crystal, symmetry, functional, result
P2TeO7, #2, r2SCAN, r2SCAN gap without the coupling 4.56 eV
Ag4HgGe2S7, Cc, r2SCAN, hole mass (along b) 1.0 m_e; hole mass (at 5° from c) 1.2 m_e; hole mass (at 5° from the normal to the bc plane) 7.6 m_e
Rb3SrHg2Cl9, #164, r²SCAN+rVV10, field gradient Vzz (Sr) -2.15 ×10²¹ V/m²; field gradient's asymmetry (Sr) 0.00; quadrupole coupling size (Sr) 15.9 MHz; highest NQR line (Sr) 2.64 MHz
SrCaSe2, #194, r²SCAN+rVV10, mean Bader basin volume (Sr) 20.0 Å³; mean Bader basin volume (Ca) 13.9 Å³; mean Bader basin volume (Se) 39.1 Å³